Calculated properties

Within PET-MAD-S 1.6 (machine-learned potential), the (100) face of monoclinic ordered Sc$_{0.6}$Al$_{0.4}$N (C2/m, #12) (10.4-Å-thick slab) is found to have a surface energy per unit area of 2.16 J m⁻².
The (110) face of tetragonal CoMnVSc (P4mm, #99) (8.3-Å-thick slab) was studied in MACE-MPA-0 (machine-learned potential), where its surface energy per unit area equals 1.64 J m⁻².
Within GGA-PBE, the (11$\bar{2}$0) face of trigonal CuCo$_{2}$Ta (P3m1, #156) (4.0-Å-thick slab) (remark: doubtful: it includes the strain energy of another functional's geometry) is found to have a surface energy per unit area of 2.18 J m⁻².
The (10-10) surface of wurtzite AlP (P63mc) (10.1 Å film) was studied in CHGNet 0.3.0+D3(BJ) (machine-learned potential), where its surface energy per unit area equals 0.73 J m⁻².
Within MACE-MPA-0 (machine-learned potential), the (100) surface of YTaO4 (P21) (10.2 Å film) is found to have a surface energy per unit area of 0.93 J m⁻².
The (110) face of tetragonal ordered Hf$_{0.5}$Ti$_{0.5}$N (P4/mmm, #123) (10.9-Å-thick slab) was studied in GGA-PBE (remark: doubtful: it includes the strain energy of another functional's geometry), where its surface energy per unit area equals 1.24 J m⁻².
The (110) face of bcc In (8.1-Å-thick slab) was studied in RPBE (remark: doubtful: it includes the strain energy of another functional's geometry), where its surface energy per unit area equals 0.18 J m⁻². Experiment gives In (I4/mmm) a mean surface energy of 0.63 J/m² (generally measured just below melting point).
The (10$\bar{1}$1) face of trigonal Pb$_{2}$Al$_{2}$La (P$\bar{3}$m1, #164) (7.3-Å-thick slab) was studied in SevenNet-0 (machine-learned potential), where its surface energy per unit area equals 0.36 J m⁻².
Within GGA-PBE, the (11$\bar{2}$0) face of rhombohedral ZnGeCSe (R3m, #160) (7.1-Å-thick slab) is found to have a surface energy per unit area of 0.55 J m⁻².
The (010) face of orthorhombic Sc$_{2}$BiN$_{3}$ (Immm, #71) (7.2-Å-thick slab) was studied in SevenNet-l3i5 (machine-learned potential), where its surface energy per unit area equals 0.55 J m⁻².
Within GGA-PBEsol, the (100) surface of BaZn2Sn2 (P4/nmm) (7.1 Å film) is found to have a surface energy per unit area of 0.70 J m⁻².
The (001) face of orthorhombic Pt$_{2}$Nb (Immm, #71) (8.5-Å-thick slab) was studied in MACE-MPA-0 (machine-learned potential), where its surface energy per unit area equals 2.00 J m⁻².
Within SevenNet-l3i5+D3(BJ) (machine-learned potential), the (100) face of tetragonal BeLiP (P4/nmm, #129) (9.0-Å-thick slab) is found to have a surface energy per unit area of 1.14 J m⁻².
Within GGA-PBEsol, the (11$\bar{2}$0) face of trigonal Al$_{2}$GaPAs$_{2}$ (P3m1, #156) (7.9-Å-thick slab) is found to have a surface energy per unit area of 0.80 J m⁻².
Within PET-MAD-S 1.6 (machine-learned potential), the (100) face of orthorhombic PdBa$_{2}$O$_{3}$ (Immm, #71) (3.9-Å-thick slab) is found to have a surface energy per unit area of 0.82 J m⁻².
The (010) face of monoclinic ordered Ta$_{0.5}$Nb$_{0.5}$P (Pc, #7) (4.7-Å-thick slab) was studied in r²SCAN (remark: doubtful: it includes the strain energy of another functional's geometry), where its surface energy per unit area equals 2.11 J m⁻².